Calculated properties

[r²SCAN ΔSCF on r²SCAN+rVV10 geometries] pristine GaN(10-10), surface Ga atom (bonded to H and 3 N; 0.1 Å above the adsorbate-free surface's top heavy atom) beside reacted GeH4 (split into GeH3 (on N) and H (on Ga)), adsorbate coverage of 1.01 per nm² (remark: its lab check passed, but had no case like this; its calibration, in a metal, may not carry over; other products may be lower): Ga 2p3/2 BE (vs. E_vac of the adsorbate-free surface, one-point calibration to experiment) = 1121.94 eV
[HSE06 ΔSCF on r²SCAN+rVV10 geometries] amorphous InGaZnO4 surface at a coverage of 6.9 OH per nm², surface Ga atom (bonded to 3 O, and to N of the adsorbate; 1.1 Å below the adsorbate-free surface's top heavy atom) beside the adsorbed product of the step O-Hf(NEtMe)3* + H2O → O-Hf(NEtMe)2(OH)* + HNEtMe (earlier: Hf(NEtMe)4 binds at O-H and loses NEtMe as HNEtMe), adsorbate coverage of 0.86 per nm² (remark: its lab check passed, but had no case like this; one small patch, and a learned potential made the glass; the surface is metastable, as it has a lower form; its calibration, in a metal, may not carry over; the product may have lower forms): Ga 2p3/2 BE (vs. E_vac of the adsorbate-free surface, one-point calibration to experiment) = 1122.04 eV